WZrCa2O6 (P21/c) by r2SCAN+U => Zr 4d orbital occupancy per atom 1.9, occupied Zr 4d band center relative to the valence band maximum -5.18 eV, W 5d orbital occupancy per atom 3.6, occupied W 5d band center relative to the valence band maximum -4.17 eV, O 2p orbital occupancy per atom 5.1, occupied O 2p band center relative to the valence band maximum -4.27 eV
FeLuRbS3 (P21/m) by r2SCAN+rVV10 shifted to the HSE06 gap => refractive index in the long-wavelength limit 2.31, clamped-ion dielectric permittivity ε(∞) 5.35, n at 589 nm 1.65, optical anisotropy Δn in the long-wavelength limit 0.564, Δn(589 nm) 2.602, energy at which direct absorption first reaches 1 per micrometre 1.91 eV
ZnRuNb6 (Pm-3) by r2SCAN => unscreened plasma energy of the conduction electrons 3.75 eV, lowest-energy plasmon 20.27 eV, quasi-static Q_LSPR (−ε_1/ε_2) at 633 nm 0.41, fraction of incident sunlight absorbed by an opaque specimen 31 %, light transmittance τ_v of a 10 nm layer 13 %, average interband dielectric loss factor ε″ over the 800–2500 nm band 71
RhLaCa2 (Cmcm) by r2SCAN => average QTAIM atomic volume of Ca 21.0 Å³, average QTAIM atomic volume of La 42.4 Å³, average QTAIM atomic volume of Rh 43.4 Å³
Na5CsSb2 (Immm) by r2SCAN+rVV10 => average QTAIM atomic volume of Cs 49.9 Å³, average QTAIM atomic volume of Na 14.1 Å³, average QTAIM atomic volume of Sb 89.0 Å³
Rb2GeO2S (P-1) by r2SCAN => effective hole mass along a direction tilted 6° from the c axis 3.9 m0, effective hole mass 3° away from the [1−10] direction 11 m0, effective hole mass 15° away from the [11−1] direction 40 m0
SnRb2Te5 (I4/mcm) by r2SCAN+rVV10 => ⟨q_Bader⟩(Rb) 0.78 e, ⟨q_Bader⟩(Sn) 0.79 e, ⟨q_Bader⟩(Te) -0.47 e
Ba2ZnB2O6 (R-3m) by r2SCAN => principal component of the electric field gradient at the oxygen site -7.38 ×10²¹ V/m², η_Q(O) 0.71, magnitude of e²qQ/h at the O site 4.57 MHz, max. NQR freq. (O) 1.27 MHz
NiAs-type CuSn (P63/mmc) by r2SCAN => average QTAIM atomic volume of Cu 14.7 Å³, average QTAIM atomic volume of Sn 22.5 Å³
Ga4CuPt3Sr2 (P-4m2) by r2SCAN => Fermi-level DOS projected onto Sr 4d orbitals (per eV per Sr atom) 0.42, Fermi-level DOS projected onto Pt 5d orbitals (per eV per Pt atom) 0.28, Fermi-level DOS projected onto Cu 3d orbitals (per eV per Cu atom) 0.11, Fermi-level DOS projected onto Ga 4s orbitals (per eV per Ga atom) 0.069, Fermi-level DOS projected onto Ga 4p orbitals (per eV per Ga atom) 0.50
C40H24CuN6O6 (P-1) by r2SCAN+rVV10 => dE_g/dP 11.8 meV/GPa, computed band gap volume deformation potential -0.15 eV, computed hydrostatic deformation potential of the lowest direct gap (dE/d ln V) -0.75 eV, bulk modulus −V(∂P/∂V) 12.6 GPa
LuNaSe2 (R-3m) by HSE06 => computed E_g 2.71 eV
Ba8P5 (C2/m) by r2SCAN+rVV10 => V/N 43.8 Å³/atom
Zn6CuZr2 (P-3m1) by r2SCAN => magnitude of e²qQ/h at the Cu site 7.32 MHz, max. NQR freq. (Cu) 3.66 MHz, principal component of the electric field gradient at the zinc site 2.55 ×10²¹ V/m², η_Q(Zn) 0.35, magnitude of e²qQ/h at the Zn site 7.53 MHz, max. NQR freq. (Zn) 2.21 MHz
Cu2GaAlSe4 (I-42m) by r2SCAN => conduction-band effective mass 0.13 m0
Ce4TlS8 (C2/m) by r2SCAN+rVV10 => total magnetic moment per atom 0.08 Bohr magnetons per atom